Computed values

Task: estimate the r2SCAN ΔSCF on r2SCAN+rVV10 geometries result for an O atom (bonded to H and C; donating an H bond to O) of intact adsorbed acetic acid on bare a-InGaZnO4 (0.86 nm⁻² coverage) (remark: not checked against measurements; one small patch, and a learned potential made the glass; at best metastable, as a reacted form is lower).
Answer: binding-energy shift ΔEb of the O 1s photoemission peak, taking O attached to both H and C in gas-phase AcOH as zero -1.50 eV, initial-state part of the O 1s shift (relative to O bonded to H and C in gaseous AcOH) 0.30 eV and final-state (screening) part of the O 1s shift (relative to O bonded to H and C in gaseous AcOH) -1.80 eV